Simulation summary

- Pd2TlSe3 in P-3m1, Cu substitutional on Pd (CuPd) (6-fold site), 1 out of 12: GGA-PBEsol (remark: doubtful: it relaxed to a cell whose proportions differ from the given one's by over 8%) substitution energy E_sub 0.8 eV
- Y5Ge3 in P63/mcm, Sb substituting for Ge, 1 in 12: GGA-PBEsol density of electronic states g(E) within roughly 0.4 eV on either side of the Fermi level 0.660 states/eV per atom
- B2 PtAl in Pm-3m: BLYP density of electronic states g(E) within roughly 0.4 eV on either side of the Fermi level 0.337 states/eV per atom
- Hf2Ta3Si4 in P21/c: GAM density of electronic states g(E) within roughly 0.4 eV on either side of the Fermi level 0.353 states/eV per atom
- YAuCuSi2(100) in I-4m2, d_slab = 12.1 Å: GGA-PBEsol surface energy γ 1.6 J m-2
- Li4CuNBr2(100) in Immm, d_slab = 9.1 Å: PET-OMAD-S (machine-learned potential) surface energy γ 0.8 J m-2
- Li3TaO4 in C2/m, neutral Ta vacancy (VTa), simulation box of 48 atoms: optB88-vdW M_tot per cell 4.989 μB, maximum local spin moment 0.829 μB
- monoclinic HfO2, In substitutional on Hf (InHf), 1 out of 8: HSE calculated widest gap in the density of states around E_F 4.033 eV, calculated HOMO-LUMO energy gap ΔE_HL 1.492 eV, M_tot per cell 1 μB, maximum local spin moment 0.595 μB; vs experiment: undoped HfO2 (monoclinic, P21/c): band gap 5.7 eV